Within DFT (PBEsol), cuprite Cu2O (biaxially strained by +0.75% in the (001) plane) is found to have an E_strained − E_unstrained of 0.175 meV per atom and a mean biaxial stress (tension positive) of 0.318 GPa.